Simulation summary

| crystal | symmetry | system | theory | remark | surface energy [J/m2] |
|---|---|---|---|---|---|
| calcium zinc oxide (Ca5ZnO6) | C2/m | (010) slab, d_slab = 14.9 Å | r2SCAN | - | 1.54 |
| Au2ZnAl2 | Pmmn | (100) surface, 10.7 Å film | optB88-vdW | doubtful: it includes the strain energy of another functional's geometry | 1.08 |
| In3AsS3 (010) surface | Cm | d_slab = 10.1 Å | rMS-RPBEl | doubtful: it includes the strain energy of another functional's geometry | 0.27 |
| Pd-Au-Al compound Pd5AuAl6 | P2/m | (001) slab, d_slab = 13.0 Å | r2SCAN | - | 1.28 |
| barium gallium germanide (BaGa2Ge2) | P-3m1 | (10-11) slab, d_slab = 10.0 Å | LDA | doubtful: it includes the strain energy of another functional's geometry | 0.52 |
| yttrium scandium nitride (YSc2N3) | P21/m | (100) slab, d_slab = 16.9 Å | r2SCAN | - | 3.03 |
| niobium cobalt boride (NbCoB2) | Pnma | (010) slab, d_slab = 6.3 Å | HISS | doubtful: it includes the strain energy of another functional's geometry | 3.70 |
| Co-Ni compound Co4Ni5 | I4/mmm | (001) slab, d_slab = 3.5 Å | MACE-MPA-0 (machine-learned potential) | - | 2.33 |
| PtSeTe (010) surface | C2/m | d_slab = 8.0 Å | PBEsol | - | 0.93 |
| barium zirconium phosphide (BaZrP2) | R-3m | (11-20) slab, d_slab = 3.9 Å | r²SCAN+SOC | doubtful: it includes the strain energy of another functional's geometry | 0.61 |
| LaRhSi2 | P21/m | (100) surface, 8.8 Å film | r2SCAN | - | 1.30 |
| AuBiTe | P213 | (001) surface, 13.8 Å film | HSE12s | doubtful: it includes the strain energy of another functional's geometry | 0.24 |